DFT results

1. Ge₂Pb₃Si₂Sn (C2): vdW-DF-C09 (remark: doubtful: it includes the strain energy of another functional's geometry) alloy formation enthalpy from the I212121 parent compounds Sn₂GeSi and Pb₂GeSi 0.428 meV atom⁻¹